According to BLYP, Co4PtNi [P6/mmm] (at 3 GPa) has a DOS near EF (about ±0.2 eV) of 1.162 states/eV per atom, a spin polarization around the Fermi energy of -78.03 % and a maximum site-projected spin moment of 1.729 μ_B. At the DFT (PBEsol) level, ordered GeTe0.25Se1.75 [P3m1, #156] shows a V/N of 23.3 A^3/atom. At the DFT (PBEsol) level, TeSe3O12 [P2] shows a wavenumber of the lowest-lying optical phonon at the Brillouin zone centre (negative if imaginary) of 63.77 cm⁻¹. At the EAM (force field) level, W4Mo3 [R3m] shows a bulk modulus B of 294 GPa. According to DFT (PBEsol), K2Ca2I5Br [P1] has a bulk modulus B of 14 GPa. According to r2SCAN meta-GGA, CdZn2PBr3 [Pm] has a V/N of 27.8 A^3/atom. At the DFT (PBEsol) level, Na2SeI4 [I4/mmm] shows a direction-averaged hole mass mh (harmonic mean) of 1.416 mₑ, an elastic modulus C11 of 42.13 GPa, an elastic modulus C12 of 6.66 GPa, an elastic modulus C13 of 1.19 GPa and an elastic modulus C33 of 25.35 GPa. According to DFT (PBEsol), Fe5Ge [C2/m] has a lattice parameter a of 6.885 Å, a unit-cell edge length b of 3.975 Å, a c of 4.878 Å, a ρ of 8.754 g/cm3, a mean nearest-neighbor separation of 2.412 Å and an average distance between Ge and its 8 nearest neighbours of 2.445 Å. According to HSE06 hybrid DFT, Y2SnSe4 [C2/m, #12] has a wavenumber of the lowest-lying optical phonon at the Brillouin zone centre (negative if imaginary) of 38.19 cm⁻¹. At the PET-OMat-S (machine-learned potential) level, TaIr [Pnma, #62] shows a wavenumber of the lowest-lying optical phonon at the Brillouin zone centre (negative if imaginary) of 86.23 cm⁻¹. At the r2SCAN meta-GGA level, Al5Sb3Te3 [Pmm2, #25] shows an electron effective mass m* of 0.21 mₑ. According to HSE06 hybrid DFT, ordered Ba0.25Sr0.75GaIn [Pm, #6] has a heat of formation of -0.50 eV atom⁻¹.